Simulation summary

- α-Al2O3 (R-3c), Ca on Al's site next to Cl on O's site, charge +2, spin 1, about C1 symmetry, nucleus: Ca with 7 O at 2.09 to 2.84 Å and 1 Cl at 2.50 Å, part of the defect, 4.04 Å from the atom with the most spin: HSE06 (remark: the isotropic part lacks core polarization) ⁴³Ca Fermi contact coupling -11.6 MHz, anisotropic ⁴³Ca hyperfine constant b (A∥ = a + 2b) -1.82 MHz
- amorphous In-Zn oxide (In:Zn = 2:1), Zn atom (bonded to 4 O; 2.91 Å from the defect) at interstitial H (charge -1; as H on metal; nearest metals In at 1.9 Å, In at 2.0 Å, Zn at 2.9 Å, In at 3.1 Å and In at 3.1 Å): LAK on r2SCAN geometries (remark: such values missed their lab check; a learned potential made the glass; usually not the lowest form at this charge; the sign means little, as η is near 1) C_Q(⁶⁷Zn) 21.0 MHz